Simulation summary

Compound; Space group; System; Functional; Remark; Em in the (001) plane [eV]; Upper bound on the 3D migration barrier [eV]; Solution energy at the highest saddle point, relative to bulk Mg [eV]
trigonal Ta₂C; P3̄m1, no. 164; Mg interstitial migration; DFT-r2SCAN; not checked against measurements; 3.20; 4.58; 10.52